First-principles data

Calculations on an ultrathin sheet of SnNbS<sub>4</sub> (P2/m) (thickness of 2 layers) with PBE+D3(BJ) yield a cleavage energy E<sub>cl</sub> of 0.43 J/m2.